Simulation summary

CoPd<sub>9</sub>Cu<sub>2</sub> in P4/mmm by r2SCAN => total magnetic moment per atom 0.36 μB/atom
ordered W<sub>0.25</sub>Mo<sub>0.75</sub> in R-3m by r2SCAN => ω<sub>p</sub> 8.16 eV, v<sub>F</sub>,rms 9.05 ×10⁵ m/s, ρ·λ 7.08 ×10⁻¹⁶ Ω m², minimum plasma frequency 8.12 eV, largest principal value of ω<sub>p</sub> 8.23 eV, ρ × λ (best axis) 6.94 ×10⁻¹⁶ Ω m²
Tl(NO<sub>3</sub>)<sub>2</sub> in P1 by r2SCAN => bulk modulus 10 GPa
HfAg<sub>2</sub>Zn<sub>3</sub> in P6/mmm by r2SCAN => Hf 5d projected DOS at the Fermi level (states/eV per Hf atom) 0.87, Ag 4d projected DOS at the Fermi level (states/eV per Ag atom) 0.052, Zn 3d projected DOS at the Fermi level (states/eV per Zn atom) 0.006
C<sub>2</sub>H<sub>7</sub>O<sub>8</sub>PSr in P2<sub>1</sub>/c by r2SCAN+rVV10 shifted to the HSE06 gap => photon energy at which the direct absorption coefficient reaches 1 μm⁻¹ 6.98 eV, calculated energy difference ΔE (absorption onset minus band gap) 0.10 eV, photon energy at which the direct absorption coefficient reaches 10 μm⁻¹ 6.99 eV, direct contribution to the absorption coefficient at 589 nm 0.00 per μm, ideal solar cell efficiency η (thickness L = 0.5 μm, direct absorption) 0.0 %
Mn<sub>2</sub>FeRu in F-43m by r2SCAN => reflectance at a wavelength of 450 nm 57 %, reflectance at a wavelength of 550 nm 59 %, reflectance at a wavelength of 633 nm 58 %, reflectance at a wavelength of 650 nm 58 %
InBr in I41/amd by r2SCAN+rVV10 => size of the Br NMR quadrupolar coupling C<sub>Q</sub> 3.79 MHz, highest ν<sub>NQR</sub>(Br) 1.94 MHz
rock-salt vanadium nitride in Fm-3m by r2SCAN => volume-specific absorption cross-section σ<sub>abs</sub>/V of a small sphere in H₂O (400–700 nm) 21 μm²/μm³, volume-specific absorption cross-section σ<sub>abs</sub>/V of a small sphere in H₂O (700–1350 nm) 6.0 μm²/μm³
SrIn<sub>4</sub> in C2/m by r2SCAN => volume-specific absorption cross-section σ<sub>abs</sub>/V of a small sphere in H₂O (400–700 nm) 11 μm²/μm³, volume-specific absorption cross-section σ<sub>abs</sub>/V of a small sphere in H₂O (700–1350 nm) 3.9 μm²/μm³
NiAgZn<sub>2</sub> in R-3m by r2SCAN => V<sub>zz</sub>(Ni) 1.85 ×10²¹ V/m², nickel electric field gradient (EFG) asymmetry parameter 0.00, size of the Ni NMR quadrupolar coupling C<sub>Q</sub> 7.25 MHz, highest ν<sub>NQR</sub>(Ni) 3.62 MHz, V<sub>zz</sub>(Ag) 5.25 ×10²¹ V/m², silver electric field gradient (EFG) asymmetry parameter 0.00
ZrNi<sub>5</sub>Sb in P4/mmm by r2SCAN => electron occupation of the 5p subshell per antimony atom 3.7, centre of gravity of the occupied Sb 5p states with respect to the Fermi energy -4.41 eV
K2UTeO7 in P21/c by r2SCAN => splitting of the top two valence bands 0.00 eV